DFT results

InGaAl2N4 in Cm, neutral Ga interstitial, 32-atom cell, from the pure elements; LDA (remark: doubtful: it includes the strain energy of another functional's geometry); formation enthalpy 6.8 eV
Ge5Si7 in P1, neutral Ge vacancy (site 4 of 5), 24-atom cell, Ge-rich; PET-OMat-S (machine-learned potential); formation enthalpy 2.6 eV
fluorite-type NbH2 in Fm-3m, neutral Nb vacancy, 24-atom cell, Nb-rich; PBE; formation enthalpy 1.7 eV
ordered Sn0.5Ge0.5O2 in Pmn21, neutral Sn vacancy, 24-atom cell, from the pure elements; PBEsol; formation enthalpy 11.6 eV
SnSi3O8 in Cmmm, neutral O interstitial, 24-atom cell, from the pure elements; r²SCAN; formation enthalpy 2.9 eV
HfSi7C8 in Pm, neutral C vacancy (site 7 of 8), 32-atom cell, from the pure elements; MACE-MPA-0 (machine-learned potential); formation enthalpy 0.9 eV
LaY3Al8 in P-4m2, neutral La-on-Y antisite (next to 12 Al and 4 Y), 24-atom cell, from the pure elements; PBE; formation enthalpy 0.2 eV
Mo2S3Se in P3m1, neutral S interstitial, 24-atom cell, from the pure elements; PBE+D3(BJ); formation enthalpy 2.6 eV
Ag2GaAlSe4 in I-4, neutral Ag vacancy (site 2 of 2), 32-atom cell, from the pure elements; PBEsol; formation enthalpy 0.8 eV
Ga2Al2N3As in Cm, neutral Al vacancy (next to 4 N), 32-atom cell, from the pure elements; PBE; formation enthalpy 4.3 eV
Zr3Ge3N8 in R3, neutral Ge vacancy, 28-atom cell, from the pure elements; PBEsol; formation enthalpy 5.2 eV
ordered Ga0.5Al0.5P in P3m1, neutral Al vacancy, 36-atom cell, from the pure elements; PBE (remark: doubtful: it includes the strain energy of another functional's geometry); formation enthalpy 4.7 eV
GaAlSb2 in R3m, neutral Ga-on-Sb antisite (next to 3 Al and 1 Ga), 28-atom cell, from the pure elements; AM05 (remark: doubtful: it includes the strain energy of another functional's geometry); formation enthalpy 1.8 eV
NbWAlC in P-6m2, neutral antisite Nb on the W sublattice, 32-atom cell, from the pure elements; LDA (remark: doubtful: it includes the strain energy of another functional's geometry); formation enthalpy -1.2 eV
CaCl2-type GeO2 in Pnnm, neutral O vacancy, under -1% of biaxial strain in the (100) plane, 24-atom cell, Ge-rich; optB86b-vdW (remark: doubtful: it includes the strain energy of another functional's geometry); formation enthalpy 1.9 eV
TiAgAl2 in P4/mmm, neutral Al vacancy, 32-atom cell, from the pure elements; PET-OMat-S (machine-learned potential); formation enthalpy 1.7 eV
ordered RbCaAs0.5Sb0.5 in P4mm, neutral Ca vacancy, under +1.5% of biaxial strain in the (001) plane, 24-atom cell, from the pure elements; PBEsol; formation enthalpy 3.9 eV
Re2C in P63/mmc, neutral C vacancy, 24-atom cell, C-rich; PET-OMAD-S (machine-learned potential); formation enthalpy 1.7 eV
B2 NiAl in Pm-3m, neutral Al-on-Ni antisite, 32-atom cell, Ni-rich; LDA (remark: doubtful: it includes the strain energy of another functional's geometry); formation enthalpy 2.9 eV
SnCSi in P3m1, neutral C vacancy (next to 1 Si), 24-atom cell, from the pure elements; PBEsol; formation enthalpy 0.3 eV
K4ZnP2 in R-3m, neutral antisite Zn on the P sublattice, 28-atom cell, from the pure elements; r²SCAN; formation enthalpy 3.2 eV
InGa5As2Sb4 in P3m1, neutral As vacancy (next to 1 Ga and 3 In), 36-atom cell, from the pure elements; PBEsol (remark: doubtful); formation enthalpy 2.0 eV
pyrite-type silicon diphosphide, neutral Si vacancy, 24-atom cell, P-rich; r²SCAN; formation enthalpy 3.0 eV
D022 Mn3Ga in I4/mmm, neutral Ga vacancy, 32-atom cell, Ga-rich; PBEsol; formation enthalpy 3.1 eV